Simulation summary

rhombohedral BaPt3 in R-3m, No. 166, (10-11) facet, terminated by half a plane of Pt over Pt and Ba | r2SCAN | surface energy: 1.38 J m-2
tetragonal Ca2ZnSbN in P4/mmm, No. 123, (101) facet, terminated by half a plane of CaZn over CaSbN | r2SCAN | surface energy: 0.56 J m-2
wolframite-type MnMoO4, (001) facet, terminated by O over O | r2SCAN+U | surface energy: 0.85 J m-2
cubic UCu4Ag in F-43m, No. 216, (110) facet, terminated by half a plane of Cu over UCu2Ag | r2SCAN | surface energy: 1.62 J m-2
monoclinic Ti3W in P21/m, No. 11, (20-3) facet, terminated by Ti3W over Ti3W | r2SCAN | surface energy: 2.23 J m-2
orthorhombic SrRhPt in Imma, No. 74, (101) facet, terminated by half a plane of Rh over Sr | r2SCAN | surface energy: 1.27 J m-2
hexagonal TiMn2 in P63/mmc, No. 194, (10-11) facet, terminated by half a plane of Mn over TiMn | r2SCAN | surface energy: 2.44 J m-2
tetragonal Rh2MoO6 in P42/mnm, No. 136, (110) facet, terminated by 3 O over Rh4Mo2O6 | r2SCAN | surface energy: 1.15 J m-2
rhombohedral NiSc7Cl12 in R-3, No. 148, (10-10) facet, terminated by Cl over Cl, Cl, half a plane of Sc, ScCl, Cl, ScCl and NiSc | r2SCAN | surface energy: 0.24 J m-2
Sr3AlSb3 in Cmce, (100) surface, ending in 2 Sr over 2 Sb | r2SCAN+rVV10 | surface energy: 0.49 J m-2
ScPd2Pb in Fm-3m, (111) surface, ending in half a plane of Pb over Pd | r2SCAN | surface energy: 1.20 J m-2
tetragonal Sr2IrN2 in I4/mmm, No. 139, (001) facet, terminated by SrN over Ir | r2SCAN | surface energy: 0.75 J m-2